DFT results

crystal	system	theory	remark	result
clean adatom-covered Ge(111)-(2×2) surface	neutral Te atom on Ge's site, 1.66 nm² cell	r2SCAN+rVV10	includes a rearrangement of the surface	mean length of the Te atom's bonds to the host (in an adatom's place) 2.93 Å; mean length of the Te atom's bonds to the host (in the top atomic layer (a site that bears an adatom)) 2.85 Å; average length of the Te–host bonds at a top-layer threefold site 2.67 Å; mean Te–host bond distance with Te in the 2nd atomic layer 2.76 Å; avg. Te-host bond length (Te in atomic layer 3) 2.69 Å; mean bond length ⟨d(Te–host)⟩ for Te at a site in the 6th atomic layer 2.79 Å
clean Si(001)-2×1 with +1.5% in-plane biaxial strain	neutral Te atom on Si's site, 2.44 nm² cell	r2SCAN+rVV10	its electronic state is in doubt	mean tellurium–host bond length in the third atomic layer between the dimer rows 2.69 Å; mean bond length of Te to its host neighbors in the third layer below a dimer row 2.61 Å; d̄(Te–host), fourth layer, inter-row site 2.68 Å
GaSb(110) clean surface	reaction Te (adatom) + Sb (top layer) → Te (top layer) + Sb (adatom) (incorporation of an adatom), 1.58 nm² cell	r2SCAN+rVV10	-	⟨r⟩ of the Te–host bonds with Te in the adatom position 2.79 Å; mean tellurium–host bond length with tellurium in the outermost layer 2.68 Å